Calculated properties

We ran PBEsol on Mo_Y in rhombohedral Y3ScO6 in R-3, #148 (on 1 of 12 sublattice sites) and found that its cell spin magnetic moment is 3 μ_B.

When Br_Se (site 3 of 8) in trigonal Hf2ZrSnSe8 in P3m1, #156 (on 1 of 24 sublattice sites) is calculated with r2SCAN+D3(BJ) (remark: doubtful: the moment doesn't fit the electron count, so bands are partly filled on this k-mesh), the cell spin magnetic moment is 0.565 μ_B and the largest atomic spin magnetic moment is 0.082 μ_B.

We ran LDA on La_Tl^0 (site 1 of 2) in monoclinic LaScTl2Se4 in P2/m, #10 (supercell of 32 atoms) (remark: doubtful) and found that its cell spin magnetic moment is 0.000 μ_B.

We ran rev-vdW-DF2 on Bi_Ge in orthorhombic ZrGeSiN4 in I2_12_12_1, #24 (on 1 of 4 sublattice sites) (remark: doubtful) and found that its cell spin magnetic moment is 0.279 μ_B and its largest atomic spin magnetic moment is 0.054 μ_B.

When Fe_W in scheelite CaWO4 (doped with 12.5% iron) is calculated with r2SCAN, the cell spin magnetic moment is 2 μ_B and the largest atomic spin magnetic moment is 1.361 μ_B.

When Bi_Si in orthorhombic Cu2ZnSiS4 (on 1 of 4 sublattice sites) is calculated with LDA (remark: doubtful: the moment doesn't fit the electron count, so bands are partly filled on this k-mesh), the cell spin magnetic moment is 0.840 μ_B and the largest atomic spin magnetic moment is 0.140 μ_B.

We ran PBEsol on Vac_Zn^0 in cubic Hg2Zn2OF6 in Fd-3m, #227 (supercell of 44 atoms) (remark: doubtful: the moment doesn't fit the electron count, so bands are partly filled on this k-mesh) and found that its cell spin magnetic moment is 1.7 μ_B and its largest atomic spin magnetic moment is 0.300 μ_B.

We ran r2SCAN on W_In in chalcopyrite CuInS2 in I-42d, #122 (on 1 of 10 sublattice sites) and found that its cell spin magnetic moment is 1.074 μ_B and its largest atomic spin magnetic moment is 0.605 μ_B.

We ran PBEsol on Vac_Hf^0 in cubic HfMn4Al in F-43m, #216 (supercell of 24 atoms) (remark: doubtful) and found that its cell spin magnetic moment is 3.452 μ_B.

When Fe_Ir (site 1 of 2) in trigonal SrIr2P2 in P3_2, #145 (on 1 of 18 sublattice sites) is calculated with mBJ, the cell spin magnetic moment is 1 μ_B and the largest atomic spin magnetic moment is 1.496 μ_B.

We ran mBEEF on Sc substituting for Zn in wurtzite ZnSe in P63mc (1 in 24) (remark: doubtful: the moment doesn't fit the electron count, so bands are partly filled on this k-mesh) and found that its cell spin magnetic moment is 0.750 μ_B and its largest atomic spin magnetic moment is 0.561 μ_B.

We ran PBEsol on Ge substituting for Sb in SbFeO2F2 in C2/c (1 in 6) (remark: doubtful) and found that its cell spin magnetic moment is 0.023 μ_B and its largest atomic spin magnetic moment is 3.838 μ_B.

We ran HSE06 on Sb_Se (site 2 of 2) in orthorhombic Pb8SSe6Te in Cmmm, #65 (on 1 of 12 sublattice sites) (remark: doubtful) and found that its cell spin magnetic moment is 0.250 μ_B and its largest atomic spin magnetic moment is 0.083 μ_B.

We ran PBEsol on Fe_Mn in a sheet of Mn2CoO6 (on 1 of 8 sublattice sites) (remark: doubtful: the moment doesn't fit the electron count, so bands are partly filled on this k-mesh) and found that its cell spin magnetic moment is 20.74 μ_B and its largest atomic spin magnetic moment is 2.451 μ_B.

We ran PBEsol on Te_Cu in cubic CuBC4N4 in P-43m, #215 (on 1 of 4 sublattice sites) and found that its cell spin magnetic moment is 1 μ_B and its largest atomic spin magnetic moment is 0.272 μ_B.

When Mn_Sc in monoclinic ScIn2AlO6 in C2/m, #12 (on 1 of 4 sublattice sites) is calculated with optB86b-vdW+U, the cell spin magnetic moment is 4 μ_B and the largest atomic spin magnetic moment is 3.858 μ_B.